Crystal, Symmetry, System, Method, Remark, Result
monoclinic ZrO2, P21/c, "C on O's site next to Sr on Zr's site, charge +1, spin 1/2, on the O site with 3 Zr at a mean 2.09 Å, about C1 symmetry, nucleus: Sr with 6 O at 2.31 to 2.44 Å and 1 C at 2.54 Å, part of the defect, 2.54 Å from the atom with the most spin", hybrid DFT (HSE06), this charge is never the stable one, quadrupole coupling eQVzz/h of ⁸⁷Sr 86.8 MHz; field-gradient asymmetry η 0.40; net spin on the atom (in its Voronoi cell) 0.013 electrons; net s spin on the atom (in its PAW sphere) -0.001 electrons; net p spin on the atom (in its PAW sphere) 0.001 electrons; net d spin on the atom (in its PAW sphere) 0.011 electrons
tetragonal strontium titanium trioxide, -, "Ag(Ti) defect, charge -1, spin 1, about C1 symmetry, nucleus: Sr with 12 O at 2.60 to 2.98 Å, 3.37 Å from the atom with the most spin, mean of 4 alike", hybrid DFT (HSE06), some of the distortion may be the host's own, quadrupole coupling eQVzz/h of ⁸⁷Sr -8.22 MHz; field-gradient asymmetry η 0.67; net spin on the atom (in its Voronoi cell) -0.002 electrons; net s spin on the atom (in its PAW sphere) -0.001 electrons; net d spin on the atom (in its PAW sphere) -0.001 electrons
β-gallium sesquioxide, C2/m, "Sr(Ga) defect, charge +1, spin 1, on the Ga site with 6 O at a mean 2.00 Å, about Cs symmetry, nucleus: Sr with 7 O at 2.25 to 2.87 Å, part of the defect, 2.39 Å from the atom with the most spin", r²SCAN on HSE06 geometries, "a lower, rearranged state exists", quadrupole coupling eQVzz/h of ⁸⁷Sr -81.0 MHz; net spin on the atom (in its Voronoi cell) 0.019 electrons
monoclinic HfO2, P21/c, "Nb on Hf's site next to Sr on Hf's site, charge 0, spin 1/2, about C1 symmetry, nucleus: Sr with 7 O at 2.33 to 2.47 Å, part of the defect, 2.37 Å from the atom with the most spin", r²SCAN on HSE06 geometries, "this charge is never the stable one; the sign means little, as η is near 1", quadrupole coupling eQVzz/h of ⁸⁷Sr 68.2 MHz